Q: What does r²SCAN+rVV10 give for monoclinic Ta3Al3Bi4 (Cm)?
A: The V/N is 24 Å³/atom.

Q: What does DFT (r2SCAN) give for tetragonal Ca2Si (dicalcium silicide) (P4/nmm)?
A: The V/N is 29 Å³/atom.

Q: What does r²SCAN+U+rVV10 give for monoclinic Ni3SnO5 (Cm)?
A: The V/N is 11 Å³/atom.

Q: What does DFT (r2SCAN) give for monoclinic NaAgBiSnO6 (C2)?
A: The V/N is 15 Å³/atom.